Computed values

r²SCAN+U+V (U and V by linear response) predicts that F2 O1 Tc1 (Cc) (element: Tc) has an Eg (r2SCAN+U+V) of 3.22 eV.
r²SCAN+U+V (U and V by linear response) predicts that As4 Ba2 Mn3 (Amm2) (element: Mn) has an Eg (r2SCAN+U+V) of 0.33 eV.
r²SCAN+U+V (U and V by linear response) gives Cr3 Fe1 S6 (R3) (element: Fe) an Eg (r2SCAN+U+V) of 1.05 eV.
r²SCAN+U+V (U and V by linear response) predicts that KNiCl3 (Pnma) (element: Ni) has an Eg (r2SCAN+U+V) of 3.76 eV.
r²SCAN+U+V (U and V by linear response) gives Li2 Mn1 O1 Se1 (I4/mmm) (element: Mn) an Eg (r2SCAN+U+V) of 3.40 eV.